DFT results

amorphous Ta2O5 surface with an OH density of 4.7 nm⁻², reaction [C5H13O2Si]* + Ru(tmm)(CO)3 → [C5H13O2Si]Ru(tmm)(CO)2* + CO (Ru(tmm)(CO)3 = tricarbonyl(trimethylenemethane)ruthenium) at a full inhibitor layer of trimethoxy(propyl)silane (bound by Si(nPr)(OMe)3 + H* → SiC5H13O2* + CH4O; 1.6 per nm²), less one molecule per cell,, 1.27 nm² slab cell, gas phase at 10 Pa
functional: transition-state theory on HSE06-D3(BJ)//r2SCAN+rVV10
remark: not checked against measurements; an unconfirmed saddle; one patch of a glass that a learned potential made; the slab has a lower form; with estimated vibrations
log10 of the net rate per site in s⁻¹, ignoring competing reactions (150 °C): -17.1
log10 of the net rate per site in s⁻¹, ignoring competing reactions (250 °C): -14.0
log10 of the net rate per site in s⁻¹, ignoring competing reactions (350 °C): -11.9

bare W(110), reaction PhNMe2 → C8H10N* + H* (by C-H scission; PhNMe2 = N,N-dimethylaniline), 1.13 nm² cell, gas at 10 Pa
functional: transition-state theory on rev-vdW-DF2//r2SCAN+rVV10
remark: this method missed its lab check on sticking probabilities
log10 of the net rate per site in s⁻¹, ignoring competing reactions (150 °C): 4.3
log10 of the net rate per site in s⁻¹, ignoring competing reactions (250 °C): 4.3
log10 of the net rate per site in s⁻¹, ignoring competing reactions (350 °C): 4.3
log10 of the net rate per site in s⁻¹, ignoring competing reactions (450 °C): 4.3

bare Cu(111), reaction Hf(NMe2)4 → C8H23HfN4* + H* (by C-H scission; Hf(NMe2)4 = tetrakis(dimethylamido)hafnium) at a full inhibitor layer of butanethiol (bound by BuSH → C4H9S* + ½ H2; 6.1 per nm²), 1.48 nm² cell, gas at 10 Pa
functional: transition-state theory on rev-vdW-DF2//r2SCAN+rVV10
remark: not checked against measurements; a surface atom is drawn up, over an unknown barrier; from a constrained structure, not a true saddle; the final products' energy is unknown; with estimated vibrations
log10 of the net rate per site in s⁻¹, ignoring competing reactions (150 °C): -47.8
log10 of the net rate per site in s⁻¹, ignoring competing reactions (250 °C): -39.7
log10 of the net rate per site in s⁻¹, ignoring competing reactions (350 °C): -34.2

pristine Ru(0001), reaction Ru(dmbd)(CO)3 → C9H9O3Ru* + H* (by C-H scission; Ru(dmbd)(CO)3 = tricarbonyl(2,3-dimethylbutadiene)ruthenium) at a full inhibitor layer of 3-hexyne (bound by hexyne → C6H9* + ½ H2; 3.2 per nm²), less one molecule per cell,, 1.57 nm² slab cell, gas phase at 10 Pa
functional: transition-state theory on r2SCAN+rVV10
remark: not checked against measurements; a product has no bond to the surface, and might desorb; assumes that the H is carried off; with estimated vibrations
log10 of the net rate per site in s⁻¹, ignoring competing reactions (150 °C): -11.5
log10 of the net rate per site in s⁻¹, ignoring competing reactions (250 °C): -9.9
log10 of the net rate per site in s⁻¹, ignoring competing reactions (350 °C): -8.7

bare TiN(100), reaction Mo(PhEt)2 → C16H19Mo* + H* (by C-H scission, on the surface's metal atoms; Mo(PhEt)2 = bis(ethylbenzene)molybdenum) at a full inhibitor layer of trimethoxy(propyl)silane (bound by Si(nPr)(OMe)3 → SiC5H13O2* + CH3O*; 1.7 per nm²), less one molecule per cell,, 1.78 nm² cell, gas at 10 Pa
functional: transition-state theory on optB88-vdW//r2SCAN+rVV10
remark: not checked against measurements; an unconfirmed saddle; its electronic state is in doubt; with estimated vibrations
log10 of the net rate per site in s⁻¹, ignoring competing reactions (150 °C): -2.4
log10 of the net rate per site in s⁻¹, ignoring competing reactions (250 °C): -2.3
log10 of the net rate per site in s⁻¹, ignoring competing reactions (350 °C): -2.2

amorphous Al2O3 surface with an OH density of 7.2 nm⁻², reaction Zr(NMe2)4 → Zr(NMe2)3* + NMe2* (Zr(NMe2)4 = tetrakis(dimethylamido)zirconium), 1.11 nm² slab cell, gas phase at 10 Pa
functional: transition-state theory on rev-vdW-DF2//r2SCAN+rVV10
remark: this method missed its lab check on sticking probabilities; crowded by its periodic images; includes a surface proton's move; one patch of a glass that a learned potential made; other bonds change too; the product can fall back, so it assumes a further step that takes 1 s; the saddle may be that of another motion; the slab has a lower form; with estimated vibrations
log10 of the net rate per site in s⁻¹, ignoring competing reactions (150 °C): -9.1
log10 of the net rate per site in s⁻¹, ignoring competing reactions (250 °C): -11.2
log10 of the net rate per site in s⁻¹, ignoring competing reactions (350 °C): -12.8
log10 of the net rate per site in s⁻¹, ignoring competing reactions (450 °C): -13.9

amorphous SiO2 surface with an OH density of 4.1 nm⁻², reaction O-H* + MoO2Cl2 → O-MoO2Cl* + HCl at a full inhibitor layer of butylphosphonic acid (bound by BuPO3H2 + OH* → PC4H10O3* + H2O; 3.4 per nm²), 1.45 nm² slab cell, gas phase at 10 Pa
functional: transition-state theory on optB88-vdW//r2SCAN+rVV10
remark: not checked against measurements; an unconfirmed saddle; one patch of a glass that a learned potential made; the separated products may be too high; the slab has a lower form; with estimated vibrations
log10 of the net rate per site in s⁻¹, ignoring competing reactions (250 °C): -12.0
log10 of the net rate per site in s⁻¹, ignoring competing reactions (400 °C): -9.4
log10 of the net rate per site in s⁻¹, ignoring competing reactions (550 °C): -7.7

2×1-reconstructed Si(100) with both atoms of each dimer terminated by one H apiece, reaction TiBr4 → TiBr3* + Br* (opening one of the surface's Si-Si bonds), 1.18 nm² slab cell, gas phase at 10 Pa
functional: transition-state theory on optB88-vdW//r2SCAN+rVV10
remark: r2SCAN+rVV10 missed its lab check on sticking probabilities; the product can fall back, so it assumes a further step that takes 1 s; with estimated vibrations
log10 of the net rate per site in s⁻¹, ignoring competing reactions (150 °C): -17.8
log10 of the net rate per site in s⁻¹, ignoring competing reactions (250 °C): -17.0
log10 of the net rate per site in s⁻¹, ignoring competing reactions (350 °C): -16.5
log10 of the net rate per site in s⁻¹, ignoring competing reactions (450 °C): -16.1

amorphous Si3N4, surface groups: 4.3 NH2/nm² + 4.3 NH/nm², reaction [C11H19O2]* + MoCl5 → Cl* + [C11H19O2]MoCl4 at a full inhibitor layer of 2,2,6,6-tetramethyl-3,5-heptanedione (enol) (bound by Hthd + NH2* → C11H19O2* + NH3; 1.7 per nm²), less one molecule per cell,, 1.16 nm² slab cell, gas phase at 10 Pa
functional: transition-state theory on HSE06-D3(BJ)//r2SCAN+rVV10
remark: not checked against measurements; a higher saddle may lie on the way; from a constrained structure, not a true saddle; its edge-sharing tetrahedra may be unusually reactive; its electronic state is in doubt; one patch of a glass that a learned potential made; the adsorbed precursor is ionized, so this holds only at about one per cell; the reference layer relaxed to a lower form; the slab has a lower form; with estimated vibrations
log10 of the net rate per site in s⁻¹, ignoring competing reactions (250 °C): -29.5
log10 of the net rate per site in s⁻¹, ignoring competing reactions (400 °C): -23.4
log10 of the net rate per site in s⁻¹, ignoring competing reactions (550 °C): -19.5

amorphous MoO3 with 4.1 OH per nm² (a model of molybdenum's native oxide), reaction C3H9OSi* + H* → C3H10OSi at a full inhibitor layer of (dimethylamino)trimethylsilane (bound by SiMe3(NMe2) + H* → SiC3H9* + C2H7N; 2.7 per nm²), 1.46 nm² cell
functional: transition-state theory on ωB97M-V//r2SCAN+rVV10
remark: r2SCAN+rVV10 missed its lab check on layers' densities and losses; an approximate top, which may be no true saddle; one patch of a glass that a learned potential made; the loss may only thin the layer; with estimated vibrations
log10 of the net rate per site in s⁻¹, ignoring competing reactions (150 °C): -0.5
log10 of the net rate per site in s⁻¹, ignoring competing reactions (250 °C): 2.2
log10 of the net rate per site in s⁻¹, ignoring competing reactions (350 °C): 4.0
log10 of the net rate per site in s⁻¹, ignoring competing reactions (450 °C): 5.3

pristine Mo(110), reaction MoOF4 → MoOF3* + F* at a full inhibitor layer of bis(dimethylamino)dimethylsilane (bound by SiMe2(NMe2)2 → SiC6H17N2* + ½ H2; 2.0 per nm²), 1.54 nm² slab cell, gas phase at 10 Pa
functional: transition-state theory on r2SCAN+rVV10
remark: not checked against measurements; the inhibitors move aside, over an unknown barrier; the product can fall back, so it assumes a further step that takes 1 s; with estimated vibrations
log10 of the net rate per site in s⁻¹, ignoring competing reactions (250 °C): 1.3
log10 of the net rate per site in s⁻¹, ignoring competing reactions (400 °C): 1.0
log10 of the net rate per site in s⁻¹, ignoring competing reactions (550 °C): 0.8

amorphous HfO2 surface with an OH density of 6.7 nm⁻², reaction O-H* + HfCp(NMe2)3 → O-Hf(C5H5)(NMe2)2* + HNMe2 (HfCp(NMe2)3 = (cyclopentadienyl)tris(dimethylamido)hafnium) at a full inhibitor layer of bis(dimethylamino)dimethylsilane (bound by SiMe2(NMe2)2 + H* → SiC4H12N* + C2H7N; 1.7 per nm²), 1.19 nm² slab cell, gas phase at 10 Pa
functional: transition-state theory on optB88-vdW//r2SCAN+rVV10
remark: not checked against measurements; a product has no bond to the surface, and might desorb; a surface atom is drawn up, over an unknown barrier; one patch of a glass that a learned potential made; with estimated vibrations
log10 of the net rate per site in s⁻¹, ignoring competing reactions (150 °C): -19.7
log10 of the net rate per site in s⁻¹, ignoring competing reactions (250 °C): -17.3
log10 of the net rate per site in s⁻¹, ignoring competing reactions (350 °C): -15.7

Cu2O(100) with 5.6 bridging OH per nm² (a model of copper's native oxide), reaction aniline → NHPh* + H* (by N-H scission), 1.43 nm² cell, gas at 10 Pa
functional: transition-state theory on rev-vdW-DF2//r2SCAN+rVV10
remark: this method missed its lab check on sticking probabilities; the product can fall back, so it assumes a further step that takes 1 s; with estimated vibrations
log10 of the net rate per site in s⁻¹, ignoring competing reactions (150 °C): -5.1
log10 of the net rate per site in s⁻¹, ignoring competing reactions (250 °C): -6.9
log10 of the net rate per site in s⁻¹, ignoring competing reactions (350 °C): -8.0
log10 of the net rate per site in s⁻¹, ignoring competing reactions (450 °C): -8.8